With DFT-HSE06, we obtain for the Li(Ga)–Cl(O) center in β-Ga2O3 a binding energy (positive if they attract) (Fermi level at mid-gap) of 1.85 eV, a binding energy (positive if they attract) (Fermi level at the conduction band's bottom) of 1.85 eV and a binding energy (positive if they attract) (between neutral defects) of 4.40 eV.
Calculations on the SiAs4Se8 (311) surface in F-43m, #216 (a half layer of Se termination above Si and 2 As, from the bulk band edges) with DFT-HSE06 yield an electron affinity of 4.42 eV.
Calculations on litharge (PbO) with r2SCAN+rVV10 yield an energy of formation of -1.27 eV/atom. When it is measured, the formation enthalpy is -217.3 kJ/mol (litharge, 298 K).
Calculations on the KCuAlF6 (101) surface in Pnma, #62 (F termination above Cu and K) with DFT-r2SCAN yield a surface energy of 0.51 J/m2.
With DFT-r2SCAN, we obtain for the C14 ErMg2 (10-10) surface (Er2Mg termination above 2 Mg) a work function of 3.46 eV.
With r2SCAN+rVV10 with HSE06 band edges, we obtain for Al(Mg) in BaMg5Bi4 in P-3m1, #164 (Wyckoff position 2d (1/3, 2/3, 0.2), most favorable growth conditions for the defect) a formation energy with Fermi level in mid gap of 0.37 eV.
Calculations on the Ti2InN (0001) surface in P6_3/mmc, #194 (Ti termination above N) with DFT-r2SCAN yield a work function of 4.79 eV.
With r2SCAN with HSE06 band edges, we obtain for N(Se) in Cu2MgSiTeSe3 in Cm, #8 (2a (0.89, 0, 0.74), allowed μi giving the lowest defect ΔHf) (remark: further charges may be stable) a formation energy with Fermi level in mid gap of 2.30 eV.